Calculated properties

Compound, Space group, Case, Functional, Electron band mass [mₑ]
MgZn₅S₄Se₂, #156, at 3 gigapascals, DFT-PBEsol, 0.17